Computed values

| Compound | Space group | experimental value | Functional | Critical temperature within the anisotropic Migdal–Eliashberg formalism [K] |
|---|---|---|---|---|
| CoTe (cobalt telluride) | P63/mmc | - | anisotropic Eliashberg theory in PBEsol | 0.4 |
| ordered Ba0.5Sr0.5NbO3 | Fm-3m | - | anisotropic Eliashberg theory in PBEsol | 0.0 |
| ReRu | Pmma | - | anisotropic Eliashberg theory in PBEsol | 1.8 |
| Ca2PaSi6 (calcium protactinium silicide) | P-3m1 | - | anisotropic Eliashberg theory in PBEsol | 0.0 |
| ScNi2P2 (scandium nickel phosphide) | I4/mmm | - | anisotropic Eliashberg theory in PBEsol | 0.0 |
| NaTl3 intermetallic | Pm-3m | - | anisotropic Eliashberg theory in PBEsol | 4.7 |
| CaRh6As4 (calcium rhodium arsenide) | P-6m2 | - | anisotropic Eliashberg theory in PBEsol | 0.7 |
| InTaS2 | P-6m2 | - | anisotropic Eliashberg theory in PBEsol | 0.8 |
| Heusler Ru2TiAl | Fm-3m | - | anisotropic Eliashberg theory in PBEsol | 1.8 |
| NiAs-type TiSb | - | - | anisotropic Eliashberg theory in PBEsol | 0.1 |
| PrMg2PdSn | I4/mmm | - | anisotropic Eliashberg theory in PBEsol | 0.0 |
| B2 NdMg | - | - | anisotropic Eliashberg theory in PBEsol | 0.5 |
| PaAl3 intermetallic | Pm-3m | - | anisotropic Eliashberg theory in PBEsol | 0.0 |
| ThPb intermetallic | Fm-3m | - | anisotropic Eliashberg theory in PBEsol | 0.0 |
| LaRh3B2 (lanthanum rhodium boride) | P6/mmm | superconducting temperature 2.82 K (CaCu5 type) | anisotropic Eliashberg theory in PBEsol | 6.2 |